3C-SiC, V_C–Al_Si complex, 3C polytype, charge 0, spin 1/2, about Cs symmetry, nucleus: Si with 3 C at 1.86 to 1.91 Å, 3.22 Å from the atom with the most spin, mean of 2 alike | HSE06 (remark: the isotropic part lacks core polarization) | ²⁹Si isotropic hyperfine coupling constant -86.5 MHz | ²⁹Si anisotropic hyperfine parameter b (with A∥ = a + 2b) -10.3 MHz
Si3H8 adsorbed on Si-terminated MnP-type RhSi(011) (axes b < a < c) precovered with 4.4 PF3 per nm², A = 1.58 nm² | RPBE//rev-vdW-DF2 (remark: the same calculation in rev-vdW-DF2 missed its lab check on clean surfaces; it may split as it lands) | E_ads (negative if bound) 0.19 eV
bond scission of adsorbed CHCCHCHCO that gives CHCCHCHC* and O* on iridium (100) | optB88-vdW//rev-vdW-DF2 (remark: not checked against measurements) | reaction energy for separately adsorbed reactants and products 0.13 eV
Si4O5N2 in non-crystalline form, reaction Si-O + H2 → Si-H + H-O of one molecule with one Si-O bond, single bond of length 1.69 Å chosen for a low saddle-point energy, nearest neighbours 3 N and 1 O for the attacked Si and 2 Si for the leaving O, angle at the latter 94° | r2SCAN on r2SCAN+rVV10 geometries (remark: not checked against measurements; a learned potential made the glass) | reactant complex energy with respect to the isolated molecule and the empty glass 0.04 eV
alpha-cristobalite SiO2 (101) surface carrying 4.9 × 10¹⁴ single silanols/cm², band of the rock of CH3 bonded to Si (the highest in wavenumber of 3 such; 2 modes per cell) at the reacting site after the step O-H* + SiMe3(OMe) → O-SiMe2(OMe)* + CH4, simulation cell of 1.6 nm² | r2SCAN+rVV10 (remark: such values missed their lab check in r2SCAN+rVV10; the product may have lower forms) | harmonic wave number of the lowest-energy mode in the band 840 cm-1 | ω_harm (highest mode of the band) 868 cm-1 | harmonic vibrational frequency for an electric field normal to the surface 846 cm-1 | harmonic vibrational wavenumber for polarisation in the surface plane 841 cm-1
InP, V_P–Sn_In complex, charge +1, spin 1/2, about Cs symmetry, nucleus: In with 4 P at 2.55 to 2.57 Å, 7.22 Å from the atom with the most spin | r2SCAN on HSE06 geometries (remark: this charge is never the stable one) | net unpaired spin inside the atomic Voronoi polyhedron 0.007 electrons
PtAl2 (space group Fm-3m, cubic), cubic fluorite, compressed along [100] with the remaining strain components free to relax | r2SCAN (remark: past the first instability in r2SCAN) | lateral strain in the [010] direction at 12% axial compression 4.6 % | lateral strain in the [010] direction at 14% axial compression 5.3 % | lateral strain in the [010] direction at 16% axial compression 6.1 % | lateral strain in the [010] direction at 18% axial compression 7.0 % | lateral strain in the [010] direction at 20% axial compression 8.0 % | lateral strain in the [010] direction at 22% axial compression 8.8 %
W-site-doped 2H-WS2 (P63/mmc) with an atomic ratio V/(W + V) of 3.12% (5.7×10²⁰ cm⁻³), layered bulk crystal, periodic neutral dopants, pristine r2SCAN+rVV10 cell, no SOC | r2SCAN on r2SCAN+rVV10 geometries (remark: the same calculation in HSE06 missed its lab check) | hole effective mass from the plasma frequency 0.789 mₑ | Drude plasma frequency 1.00 eV
near-interface oxygen vacancy in a-ZrO2/a-Al2O3, d = 0.0 Å from interface 1 into a-Al2O3, first shell 2 Al / 1 Zr | r2SCAN (remark: one site in one model; the glass itself may hold the carrier; not converged with the cell's size; an unsure charge correction; the same calculation in HSE06 missed its lab check) | +1/0 CTL referenced to the VBM of amorphous ZrO2 3.98 eV
regular Si-Si bond with added NH near the interface of SiO2 on Si0.75Ge0.25(001) strained to Si, at a depth of 1.6 Å in the Si0.75Ge0.25 from interface 1 | HISS (remark: one site in one model; shallow levels aren't counted; a lower structure may be missing) | sole stable charge state within the Si0.75Ge0.25 band gap 0.00 e
bare InAs(110), etch step *InBr + Br2(g) → *InBr-Br + Br (on 1 As), where Br is shared with In (Br2 splitting its Br-Br bond; once the site has reacted with 1 Br2), 1.57 nm² cell | ωB97M-V//r2SCAN+rVV10 (remark: not checked against measurements) | adsorption energy of the reactant in the initial state, negative when bound -0.66 eV
amorphous In-Ga-Zn oxide (In:Ga:Zn = 1:3:2), O atom (bonded to 2 Ga and 2 Zn; 2.23 Å from the defect) at an O vacancy with one H 3.9 Å away (charge -1; as H on metal; the missing O was bonded to 1 Ga and 3 Zn; the metals nearest to the vacant site are Ga at 1.6 Å, Zn at 1.6 Å, Ga at 2.0 Å, Ga at 3.2 Å and Ga at 3.3 Å) | r2SCAN (remark: such values missed their lab check; a learned potential made the glass; it may ionize in a larger cell; metals trap two of the electrons, and in HSE06 such forms are almost never as stable as charge +1) | ¹⁷O NMR quadrupolar coupling parameter C_Q 3.55 MHz | η_Q 0.83
interstitial O near the Al2O3/Si(001) interface, 0.6 Å into the Si from interface 2, the lower (001) face of Si against Al2O3, bonded to 2 Si at charge 0, bonded to 2 Al at charge -2, Fermi level at the VBM of Si, against O2 molecules | HISS (remark: one site in one model; its depth differs with its charge; not checked against measurements) | formation energy (q = -1) -1.49 eV
MoCl5 adsorbed on a silicon-terminated Mo3Si(110) slab precovered with 14.8 hydrogen atoms per nm², A = 1.35 nm² | RPBE//rev-vdW-DF2 (remark: the same calculation in rev-vdW-DF2 missed its lab check on clean surfaces; the layer rearranges into a higher form than its reference, and a lower one may exist; it may split as it lands) | change in E_ads with respect to the pristine surface (positive = less strongly bound) 0.67 eV
exchange reaction AlH(CH3)2(g) + SnCl4(g) → AlH(CH3)Cl(g) + Sn(CH3)Cl3(g) | ωB97X-D3(BJ) | Al-Cl bond length in the first product (bond formed by the reaction) 2.10 Å | Mayer bond order between the newly bonded Al and Cl atoms in the first product 1.16 | Hirshfeld charge q(Al) in the first product 0.55 e | r_Sn–C (new bond in product 2) 2.10 Å | Mayer bond order of the new Sn-C bond in the second product 1.08 | charge on the tin centre in the second product by Hirshfeld partitioning 0.56 e
gaseous SnMe3(NHtBu), name: (tert-butylamido)trimethyltin | binary-encounter-Bethe (BEB) theory on G0W0 levels//ωB97X-D3(BJ) (remark: this method missed its lab check) | σ_max (total electron-impact ionization) 28.7 Å²
wurtzite AlN (space group P63mc), Ca on Al's site, charge +1, spin 1, about Cs symmetry, nucleus: Ca with 5 N at 2.16 to 2.85 Å, part of the defect, 2.23 Å from the atom with the most spin | HSE06 (remark: the isotropic part lacks core polarization) | isotropic hyperfine coupling constant a_iso of ⁴³Ca -21.3 MHz | anisotropic ⁴³Ca hyperfine constant b (A∥ = a + 2b) 3.48 MHz
H/β-Si3N4(0001) (reconstructed, no other adsorbates, H coverage 9.3 nm⁻²), cell area 1.50 nm² | HSE06//r2SCAN+rVV10 (remark: a rebuilt layer, which a real surface needn't reach) | HOMO level of the slab's upper half relative to vacuum -5.93 eV | lowest unoccupied eigenvalue of the upper half of the slab, aligned to the vacuum level -1.75 eV
Au (space group Fm-3m), F trapped at a vacancy, F next to 12 Au, including the vacancy's formation, F taken from F2 gas | RPBE on rescaled r2SCAN geometries (remark: not checked against measurements) | solution energy E_sol excluding zero-point energy -0.72 eV
PtSSe (Se-Pt-S from the top) on SnS2 in the AbC AbC stacking, stacking notation starts at the bottom, capitals mark anions, common in-plane lattice imposed on the layers | LDA (remark: not checked against measurements) | perpendicular distance between facing atomic planes of neighbouring layers 2.466 Å | electrostatic potential offset between vacuum plateaus (top minus bottom) 478.4 mV | rigid-layer shear mode frequency 29.6 cm-1 | interlayer breathing mode of rigid layers 31.5 cm-1
crystalline InGaZnO4 (R3m) at a substitutional B doping level of 1.4×10²¹/cm³ (Zn-site fraction 11.1%), gallium and zinc occupying different crystal layers, neutral dopant superlattice, r2SCAN cell parameters of the undoped host, site symmetry m (C_s), SOC excluded | r2SCAN (remark: not checked against measurements; another form is close in energy, and other methods may prefer it) | rms electron–impurity matrix element times supercell volume at momentum transfer 0.73 Å⁻¹, 1.51 eV from the band edge 13 eV Å³
Mo (space group Im-3m), Si-F pair (Si on Mo's site and F off-centre on a vacant Mo site), 108-site supercell, 2.65 Å apart, on lattice sites 2.73 Å apart, sharing no host neighbours, F beside 4 Mo | r2SCAN | relaxation volume change ΔV_rel on pairing 0.7 Å³ | maximum host-atom displacement 0.08 Å | Si Bader charge -0.50 e | minimum Si-Mo distance 2.60 Å | Si off-site displacement 0.22 Å | F Bader charge -0.79 e
rock-salt MgO with 4 Cd for Mg in 16 formula units, one quasi-random cell, stress-free, space group P1 | r2SCAN+rVV10 (remark: not checked against measurements) | effective coordination number of Mg 5.9 | maximum Mg displacement from the ideal position 0.09 Å | maximum O displacement from the ideal position 0.23 Å
pristine (010) facet of β-phase Ga2O3, C atom (in C2H6Ga; bonded to 3 H and Ga; C-Ga 1.94 Å) of reacted GaMe3 (split into C2H6Ga (on O) and CH3 (on Ga)), adsorbate coverage of 0.73 per nm² | PBEsol ΔSCF on r2SCAN+rVV10 geometries (remark: its lab check passed, but had no case like this; the surface is metastable, as it has a lower form; other products may be lower) | C 1s core-level binding energy (CLBE, from the surface's pre-adsorption vacuum level, aligned to one measured peak) 289.39 eV
solid Al2(NMe2)4(Me)2, hypothetical molecular crystal isostructural with the Ga analogue, space group P21/c, 4 f.u. per primitive cell, ordered approximation to a disordered crystal | rev-vdW-DF2 (remark: this method missed its lab check on differences between like compounds; melting and decomposition are ignored; this method overstates metal-organics' vapor pressures, on average over tenfold; this functional's sublimation energies depend on the pseudopotentials) | base-10 logarithm of the vapor pressure in Pa at 25 °C -1.9 | base-10 logarithm of the vapor pressure in Pa at 50 °C -0.5 | base-10 logarithm of the vapor pressure in Pa at 100 °C 1.7 | base-10 logarithm of the vapor pressure in Pa at 150 °C 3.4 | sublimation point at 1 Torr 384 K
bare Rh(111), Si atom (bonded to 3 Rh of the surface) of intact adsorbed SiH2, coverage 1.01 per nm² | RPBE ΔSCF on r2SCAN+rVV10 geometries (remark: not checked against measurements; partly dissociated, with a bond stretched by over 18%; at best metastable, as a reacted form is lower) | work-function-corrected Si 2p3/2 binding energy shift vs. Si with 2 bonded H neighbours in SiH2 vapour (Φ of the adsorbate-free surface added) -4.24 eV
Ni(CH2CHCH2)Cp adsorbed on Al-terminated NiAl(100) | optB88-vdW//rev-vdW-DF2 (remark: the same calculation in rev-vdW-DF2 missed its lab check) | E_f relative to CpNi(allyl)(g) -3.78 eV | formation energy referenced to solid Ni and gas-phase CH4 and H2 6.02 eV
amorphous Si2N2O with 1.7 NH2, 3.4 OH and 3.4 NH per nm², etch step (*O)Si(OH)3 + H2O(g) → *OH + Si(OH)4(g) (H2O breaking the last Si-O back bond, with a neighbouring group of the surface as the proton's relay; once the site has reacted with 2 H2O), at the Si that starts bonded to O at 1.62, O at 1.63, O at 1.63 and O at 1.68 Å, whose 1.68 Å bond breaks, 1.18 nm² cell | r2SCAN+rVV10 (remark: one patch of a glass that a learned potential made; one site of one small amorphous model; the surface is metastable, as it has a lower form) | vibrational zero-point correction to ΔE_ads of the unreacted molecule 0.09 eV
gas-phase ligand metathesis Co(acac)2 + BCl3 → Co(acac)Cl + BCl2OC(CH3)(CHC(CH3)(O)), acac: acetylacetonate | ωB97M-V//ωB97X-D3(BJ) | Eckart κ(T) for the highest transition state at T = 100 °C 1 | Eckart κ(T) for the highest transition state at T = 200 °C 1 | Eckart κ(T) for the highest transition state at T = 300 °C 1 | Eckart κ(T) for the highest transition state at T = 400 °C 1
a-C:H with 36 at.% H (modeled as C96H54), reaction C=C + HBr → C(Br)-CH of one molecule with one C=C bond, at one 1.34 Å bond picked as typical, with the attacked C bonded to 1 H and 2 C, and the double bond's other C to 3 C at angles of 113° and 127° to the bond | r2SCAN on r2SCAN+rVV10 geometries (remark: not checked against measurements; the glass is a bond-switching model) | reactant complex energy with respect to the isolated molecule and the empty glass 0.26 eV
amorphous In-Ga-O with In:Ga = 3:1, O atom (bonded to 2 In and 1 Ga at 1.85 to 2.33 Å), no defects, quench #7 | r2SCAN with semicore states (remark: such values missed their lab check; a learned potential made the glass) | ¹⁷O NMR quadrupolar coupling parameter C_Q 5.37 MHz
solid Pt(C8H5F3NO)2 (C8H5F3NO has SMILES [O-]C(=Cc1ccccn1)C(F)(F)F), molecular crystal in the P-1 structure, primitive cell of 2 formula units | rev-vdW-DF2 | lowest optic mode frequency at the Brillouin-zone centre 14 cm-1